Q: What does r2SCAN+U give for monoclinic NH₅VSe₂O₇ [P2₁/m, monoclinic]?
A: The second-order elastic constant C44 is 9.6 GPa, the second-order elastic constant C55 is 20.1 GPa, the second-order elastic constant C66 is 25.2 GPa, the second-order elastic constant C15 is -6.6 GPa, the second-order elastic constant C25 is -8.7 GPa and the second-order elastic constant C35 is -5.9 GPa.

Q: What does r2SCAN give for rhombohedral barium hexafluorostannate (BaSnF₆) [R3̄, rhombohedral]?
A: The second-order elastic constant C15 is -0.7 GPa.

Q: What does r2SCAN give for cuspidine-type Sr₄Si₂O₇F₂?
A: The second-order elastic constant C44 is 44.3 GPa, the second-order elastic constant C55 is 37.3 GPa, the second-order elastic constant C66 is 53.3 GPa, the second-order elastic constant C15 is 3.2 GPa, the second-order elastic constant C25 is -0.5 GPa and the second-order elastic constant C35 is 0.2 GPa.

Q: What does r2SCAN+rVV10 give for monoclinic benchrotrene (C₉H₆CrO₃) [P2₁/m, monoclinic]?
A: The second-order elastic constant C44 is 2.0 GPa, the second-order elastic constant C55 is 8.2 GPa, the second-order elastic constant C66 is 8.0 GPa, the second-order elastic constant C15 is 5.9 GPa, the second-order elastic constant C25 is -1.0 GPa and the second-order elastic constant C35 is 2.7 GPa.

Task: estimate the r2SCAN result for tetragonal Ba₃Ta₂O₇ [I4/mmm, tetragonal].
Answer: second-order elastic constant C11 303 GPa, second-order elastic constant C12 82.7 GPa, second-order elastic constant C13 80.8 GPa, second-order elastic constant C33 241 GPa, second-order elastic constant C44 50.1 GPa and second-order elastic constant C66 70.3 GPa

Task: estimate the r2SCAN result for triclinic Ag₅Au₃S₄ [P1, triclinic].
Answer: second-order elastic constant C45 3.6 GPa, second-order elastic constant C46 3.4 GPa and second-order elastic constant C56 1.3 GPa

Q: What does r2SCAN give for hexagonal Cr₁₂P₇ [P6̄, hexagonal]?
A: The second-order elastic constant C11 is 209 GPa, the second-order elastic constant C12 is 18.8 GPa, the second-order elastic constant C13 is 55.9 GPa, the second-order elastic constant C33 is 234 GPa and the second-order elastic constant C44 is 105 GPa.

Q: What does r2SCAN give for monoclinic Sr₁₁Mg₂Si₁₀ [C2/m, monoclinic]?
A: The second-order elastic constant C44 is 36.2 GPa, the second-order elastic constant C55 is 35.5 GPa, the second-order elastic constant C66 is 37.5 GPa, the second-order elastic constant C15 is 7.9 GPa, the second-order elastic constant C25 is -1.6 GPa and the second-order elastic constant C35 is 1.7 GPa.

Task: estimate the r2SCAN result for orthorhombic strontium tin oxide (SrSnO₃) [Imma, orthorhombic].
Answer: second-order elastic constant C11 285 GPa, second-order elastic constant C12 84.6 GPa, second-order elastic constant C13 104 GPa, second-order elastic constant C22 279 GPa, second-order elastic constant C23 106 GPa and second-order elastic constant C33 309 GPa

Q: What does r2SCAN give for monoclinic Sc₅Se₂ [C2/c, monoclinic]?
A: The second-order elastic constant C11 is 105 GPa, the second-order elastic constant C12 is 36.9 GPa, the second-order elastic constant C13 is 55.0 GPa, the second-order elastic constant C22 is 103 GPa, the second-order elastic constant C23 is 57.6 GPa and the second-order elastic constant C33 is 131 GPa.

Task: estimate the r2SCAN result for MgIn6Bi [C2/m].
Answer: second-order elastic constant C44 5.7 GPa, second-order elastic constant C55 8.7 GPa, second-order elastic constant C66 18.1 GPa, second-order elastic constant C15 1.7 GPa, second-order elastic constant C25 1.2 GPa and second-order elastic constant C35 2.7 GPa

Task: estimate the r2SCAN result for YFe2B2 [P-1].
Answer: second-order elastic constant C44 63.0 GPa, second-order elastic constant C55 119 GPa, second-order elastic constant C66 70.9 GPa, second-order elastic constant C14 11.3 GPa, second-order elastic constant C15 12.1 GPa and second-order elastic constant C16 -24.8 GPa

Task: estimate the r2SCAN result for rhombohedral Ti₄Co₃ [R3̄, rhombohedral].
Answer: second-order elastic constant C15 4.0 GPa

Q: What does r2SCAN give for monoclinic PdAu₂Ga₄ [C2/m, monoclinic]?
A: The second-order elastic constant C46 is 10.2 GPa.

Task: estimate the r2SCAN+U result for Ga2AlCrO6 [R3].
Answer: second-order elastic constant C15 -19.7 GPa

Q: What does r2SCAN+U give for orthorhombic Rb₂VO(P₂O₇) [P2₁2₁2₁, orthorhombic]?
A: The second-order elastic constant C44 is 19.1 GPa, the second-order elastic constant C55 is 11.0 GPa and the second-order elastic constant C66 is 37.3 GPa.

Task: estimate the r2SCAN+rVV10 result for triclinic NbP₂S₆ [P1, triclinic].
Answer: second-order elastic constant C44 8.8 GPa, second-order elastic constant C55 8.5 GPa, second-order elastic constant C66 25.1 GPa, second-order elastic constant C14 0.0 GPa, second-order elastic constant C15 2.9 GPa and second-order elastic constant C16 0.1 GPa

Q: What does r2SCAN give for orthorhombic Y₆Ag₅Au [Cmmm, orthorhombic]?
A: The second-order elastic constant C11 is 120 GPa, the second-order elastic constant C12 is 51.3 GPa, the second-order elastic constant C13 is 57.9 GPa, the second-order elastic constant C22 is 119 GPa, the second-order elastic constant C23 is 57.8 GPa and the second-order elastic constant C33 is 112 GPa.

Q: What does r2SCAN give for Zr2Cu2Al [Cmmm]?
A: The second-order elastic constant C44 is 48.5 GPa, the second-order elastic constant C55 is 52.0 GPa and the second-order elastic constant C66 is 82.6 GPa.

Q: What does r2SCAN give for orthorhombic YOS [Cmce, orthorhombic]?
A: The second-order elastic constant C11 is 174 GPa, the second-order elastic constant C12 is 56.8 GPa, the second-order elastic constant C13 is 56.4 GPa, the second-order elastic constant C22 is 214 GPa, the second-order elastic constant C23 is 81.7 GPa and the second-order elastic constant C33 is 217 GPa.

Q: What does r2SCAN give for triclinic Ba₂PN₃ [P1̄, triclinic]?
A: The second-order elastic constant C44 is 47.3 GPa, the second-order elastic constant C55 is 31.7 GPa, the second-order elastic constant C66 is 15.1 GPa, the second-order elastic constant C14 is -2.5 GPa, the second-order elastic constant C15 is 1.2 GPa and the second-order elastic constant C16 is -2.4 GPa.

Task: estimate the r2SCAN result for monoclinic Mg₄Pd₃Au₂ [C2/m, monoclinic].
Answer: second-order elastic constant C44 53.7 GPa, second-order elastic constant C55 31.4 GPa, second-order elastic constant C66 58.6 GPa, second-order elastic constant C15 28.6 GPa, second-order elastic constant C25 -11.1 GPa and second-order elastic constant C35 -12.2 GPa

Q: What does r2SCAN give for NiTiSnS3 [P21/m]?
A: The second-order elastic constant C44 is 33.1 GPa, the second-order elastic constant C55 is 22.3 GPa, the second-order elastic constant C66 is 21.5 GPa, the second-order elastic constant C15 is 5.3 GPa, the second-order elastic constant C25 is 2.1 GPa and the second-order elastic constant C35 is 30.1 GPa.

Q: What does r2SCAN give for tetragonal GdNi₂As₂ [I4/mmm, tetragonal]?
A: The second-order elastic constant C11 is 210 GPa, the second-order elastic constant C12 is 63.3 GPa, the second-order elastic constant C13 is 96.2 GPa, the second-order elastic constant C33 is 174 GPa, the second-order elastic constant C44 is 60.8 GPa and the second-order elastic constant C66 is 22.2 GPa.

Task: estimate the r2SCAN result for orthorhombic rubidium dimolybdate (Rb₂Mo₂O₇) [Ama2, orthorhombic].
Answer: second-order elastic constant C44 11.8 GPa, second-order elastic constant C55 14.7 GPa and second-order elastic constant C66 14.0 GPa

Q: What does r2SCAN+rVV10 give for CrMoTe4 [P1]?
A: The second-order elastic constant C24 is 7.0 GPa, the second-order elastic constant C25 is 1.1 GPa, the second-order elastic constant C26 is -8.8 GPa, the second-order elastic constant C34 is 5.2 GPa, the second-order elastic constant C35 is -0.9 GPa and the second-order elastic constant C36 is -1.7 GPa.

Q: What does r2SCAN+U give for monoclinic SrMnSi₂O₆ [C2/c, monoclinic]?
A: The second-order elastic constant C46 is -6.9 GPa.

Q: What does r2SCAN give for orthorhombic Ca₃IrIn [Fmmm, orthorhombic]?
A: The second-order elastic constant C44 is 20.7 GPa, the second-order elastic constant C55 is 9.7 GPa and the second-order elastic constant C66 is 6.3 GPa.

Q: What does r2SCAN+rVV10 give for C12H22N6O10 [P-1]?
A: The second-order elastic constant C45 is 0.0 GPa, the second-order elastic constant C46 is 1.4 GPa and the second-order elastic constant C56 is 3.0 GPa.

Q: What does r2SCAN give for orthorhombic Sr₄AlSn₃ [Pmm2, orthorhombic]?
A: The second-order elastic constant C11 is 75.0 GPa, the second-order elastic constant C12 is 19.3 GPa, the second-order elastic constant C13 is 18.5 GPa, the second-order elastic constant C22 is 66.2 GPa, the second-order elastic constant C23 is 17.8 GPa and the second-order elastic constant C33 is 68.5 GPa.

Task: estimate the r2SCAN+rVV10 result for Fe(C3H6O)2(SCN)2 [P-1].
Answer: second-order elastic constant C44 3.4 GPa, second-order elastic constant C55 5.4 GPa, second-order elastic constant C66 4.2 GPa, second-order elastic constant C14 0.9 GPa, second-order elastic constant C15 -2.1 GPa and second-order elastic constant C16 -2.4 GPa

Q: What does r2SCAN give for rhombohedral Ba₈Sr₆Ir [R3̄, rhombohedral]?
A: The second-order elastic constant C11 is 23.3 GPa, the second-order elastic constant C12 is 5.8 GPa, the second-order elastic constant C13 is 3.5 GPa, the second-order elastic constant C33 is 22.4 GPa, the second-order elastic constant C44 is 4.2 GPa and the second-order elastic constant C14 is -2.1 GPa.